First-principles data

Within r2SCAN-D4//ωB97X-D3(BJ), the gas-phase dissociation TiF4(NHMe2) → TiF3(NHMe2) + F (remark: not checked against measurements) is found to have a dissociation energy at 0 K of 5.90 eV.
An O atom (bonded to 1 In, 1 Ga and 2 Zn; 3.83 Å from the defect) at interstitial H (charge +1; as a hydroxyl; nearest metals Zn at 2.3 Å, Ga at 2.4 Å, Ga at 2.7 Å, Zn at 2.9 Å and Zn at 3.1 Å) in a-In–Ga–Zn–O with cation ratio In:Ga:Zn = 1:1:2 was studied in HSE06 on r2SCAN geometries (remark: such values missed their lab check; a learned potential made the glass; includes a lasting rearrangement of the glass), where its nuclear quadrupole coupling constant C_Q of ¹⁷O equals -2.54 MHz.
A boron-for-germanium substitution in zinc-blende Ge0.5Si0.5 (ordered structure, -1 charge state, defect concentration 1×10²⁰ cm⁻³, electron-phonon scattering neglected) was studied in HSE06 (partly with r2SCAN force constants) + T-matrix and Boltzmann transport (remark: the same calculation in r2SCAN missed its lab check on dopants that give free carriers; the real, disordered material conducts heat much less well), where its phonon thermal conductivity at 200 K equals 113 W m⁻¹ K⁻¹, its phonon thermal conductivity at 400 K equals 62.5 W m⁻¹ K⁻¹ and its phonon thermal conductivity at 600 K equals 44.6 W m⁻¹ K⁻¹.
wurtzite Zn0.67Mg0.33O doped with Na on 4.17% of cation sites and charge-compensated by vacancies on 2.08% of the O sites (cell and ions relaxed to zero stress, single Zn30Mg16Na2O47 SQS cell) was studied in HSE06 on r2SCAN+rVV10 geometries (remark: this method missed its lab check), where its calculated bandgap (counting any defect levels) equals 3.14 eV.
Within HSE06-D3(BJ)//r2SCAN+rVV10, the reaction [C4H6O2]H* + RuO4 → [C4H6O2]ORuO2(OH)* at a full inhibitor layer of butanoic acid (bound by nPrCOOH + NH2* → C4H7O2* + NH3; 4.3 per nm²) on amorphous Si3N4 surface with 4.3 NH2 nm⁻² and 4.3 NH nm⁻² (simulation cell cross-section 1.16 nm²) (remark: not checked against measurements; its edge-sharing tetrahedra may be unusually reactive; its electronic state is in doubt; one patch of a glass that a learned potential made; the slab has a lower form) is found to have a transition-state energy relative to the separated reactants of 0.55 eV and a barrier height measured from the adsorbed state of 1.09 eV.
Within r2SCAN meta-GGA, a Zn atom (bonded to 4 O; 2.83 Å from the defect) at interstitial H (charge -1; as H on metal; nearest metals Zn at 1.5 Å, In at 2.2 Å, Zn at 2.5 Å, In at 2.6 Å and Zn at 2.8 Å) in amorphous indium-zinc oxide (1:2 In:Zn) (remark: such values missed their lab check; a learned potential made the glass; usually not the lowest form at this charge; includes a lasting rearrangement of the glass) is found to have a ⁶⁷Zn quadrupolar coupling constant C_Q of 18.8 MHz and an asymmetry parameter of the nuclear quadrupole interaction of 0.85.
atomic H adsorbed on Ir(111) precovered with 1.9 (EtCp) per nm² (1.61 nm² cell) was studied in RPBE//rev-vdW-DF2 (remark: the same calculation in rev-vdW-DF2 missed its lab check on clean surfaces), where its formation energy referenced to gas-phase H2 equals -0.62 eV.
Within PBE0-D3(BJ)//ωB97X-D3(BJ), the gas-phase dissociative ionization e⁻ + ZnCl(OEt) → ZnCl + OEt⁺ (rearranged) + 2 e⁻ (remark: not checked against measurements) is found to have a thermodynamic threshold (T = 0 K) of 9.69 eV.